Computed values

HfAuIn (F-43m) | GGA-PBEsol (remark: doubtful) | mean electronic relative permittivity 21.55 | long-wavelength refractive index (mean over directions) 4.642